Ca$_{3}$Ni$_{7}$Pd$_{2}$ in R-3m, rhombohedral | r²SCAN | V$_{zz}$(Pd) -4.29 ×10²¹ V/m² | electric field gradient asymmetry η at the palladium nucleus 0.00 | size of the Pd NMR quadrupolar coupling C$_{Q}$ 68.5 MHz | highest pure quadrupole resonance frequency of palladium 20.5 MHz
SnV$_{3}$Br$_{8}$ in R-3m, rhombohedral | r²SCAN+U+rVV10 | hole effective mass along the c axis 34 m_0
FePd$_{12}$Cu$_{6}$ in R-3, rhombohedral | r²SCAN | N_3d(E$_{F}$) of Fe in states/(eV·Fe atom) 0.58 | N_4d(E$_{F}$) of Pd in states/(eV·Pd atom) 0.66 | N_3d(E$_{F}$) of Cu in states/(eV·Cu atom) 0.18
NbV$_{8}$W$_{3}$ in P3m1, trigonal | r²SCAN | V$_{zz}$(Nb) 1.90 ×10²¹ V/m² | electric field gradient asymmetry η at the niobium nucleus 0.00 | size of the Nb NMR quadrupolar coupling C$_{Q}$ 14.7 MHz | highest pure quadrupole resonance frequency of niobium 2.45 MHz
Y$_{3}$Co$_{6}$Ga$_{2}$ in Im-3m, cubic | r²SCAN | Drude plasma energy ħΩ_p 1.94 eV | Fermi velocity v$_{F}$ (rms) 1.46 ×10⁵ m/s | ρ$_{0λ}$ product 26.8 ×10⁻¹⁶ Ω m² | degree of transport spin polarisation 60 %
Yb$_{2}$OS$_{2}$ in P2$_{1}$/c, monoclinic | r²SCAN | magnetic moment on the oxygen atom 0.06 μ_B
Li$_{2}$Ni$_{3}$RhO$_{8}$ in C2/m, monoclinic | r²SCAN+U | hole effective mass along the c axis 1.0 m_0 | effective hole mass parallel to b 2.3 m_0 | effective mass of holes normal to the (100) plane 15 m_0
Cu$_{6}$InO$_{8}$Cl in Fm-3m, cubic | r²SCAN | atomic volume 12 Å3/atom
Mg$_{4}$PdAgAu$_{2}$ in R-3m, rhombohedral | r²SCAN | reflectance at 450 nm 76 % | reflectance at 550 nm 74 % | reflectance at 633 nm 73 % | reflectance at 650 nm 74 %
C$_{6}$H$_{14}$N$_{4}$O$_{4}$S in C2/c, monoclinic | r²SCAN+rVV10 | effective electron mass in the a direction 1.2 m_0 | m$_{e}$* along b 3.3 m_0
ordered Cs$_{1.5}$Rb$_{0.5}$NpTe$_{3}$ in C2/m, monoclinic | r²SCAN+rVV10 | density of states effective mass for electrons 11 m_0 | effective density of states in the conduction band at room temperature 8.6e+20 cm^-3 | splitting between the lowest CB and the next like-spin CB 0.10 eV | m$_{h}$* 1.4 m_0 | effective hole mass for density of states calculations 2.3 m_0 | effective density of states in the valence band at room temperature 8.5e+19 cm^-3
La$_{2}$Ni$_{2}$Ge$_{3}$ in Cmcm, orthorhombic | r²SCAN | calculated band-gap energy 0.0 eV
Ni4Pd2O9 in P-3c1 | r²SCAN+U | Drude plasma energy ħΩ_p 1.02 eV | Fermi velocity v$_{F}$ (rms) 1.38 ×10⁵ m/s | ρ$_{0λ}$ product 69.1 ×10⁻¹⁶ Ω m² | lowest free-carrier plasma energy 1.01 eV | Drude plasma energy (maximum over directions) 1.02 eV | resistivity–mean free path product along the best axis 67.7 ×10⁻¹⁶ Ω m²
Zn$_{2}$Ga$_{8}$Sn in Cmmm, orthorhombic | r²SCAN | D(E$_{F}$) with spin-orbit interaction 0.37 per eV per atom
cubic perovskite strontium germanate | r²SCAN shifted to the HSE06 gap | long-wavelength refractive index 1.98 | high-frequency dielectric constant ε$_{∞}$ 3.91 | n(589 nm) 2.04 | direct optical absorption onset E$_{onset}$ at 1 μm⁻¹ 2.75 eV | calculated E$_{onset}$ − E$_{g}$ 0.74 eV | direct optical absorption onset E$_{onset}$ at 10 μm⁻¹ 5.68 eV
VWCr in Cmcm, orthorhombic | r²SCAN | product of resistivity and electron mean free path along the least favourable axis 12.1 ×10⁻¹⁶ Ω m²